Calculated properties

When CdCsFeH6Rb (No. 156) (at the lattice parameters of CsRbMgFeH6) is calculated with HSE06 hybrid DFT, the CBM effective mass is 1.09 m0.
We ran BEEF-vdW on O2Si (No. 19) and found that its CBM effective mass is 0.54 m0. In experiments on O2Si (amorphous), the electron mass is 0.5 m_e (film, tunnelling effective mass, thermally grown thin oxide, Fowler-Nordheim tunnelling).
When SrZrSbAsO8 (Cm) is calculated with DFT (PBEsol), the CBM effective mass is 0.59 m0.
When CsBaHgBi (F-43m) (on the lattice of RbBaHgBi) is calculated with WC, the CBM effective mass is 0.14 m0.